PBEsol on HSE06 geometries run on monoclinic ZrO2 (space group P21/c), Sc on Zr's site next to a vacancy of O, charge +2, spin 1/2, on the O site with 3 Zr at a mean 2.09 Å, about C1 symmetry, nucleus: Zr with 7 O at 2.04 to 2.28 Å, 4.66 Å from the atom with the most spin (remark: the isotropic part is numerically unsure by about 3 MHz; the isotropic part lacks core polarization) finished: ⁹¹Zr Fermi contact term A_iso = -2.72 MHz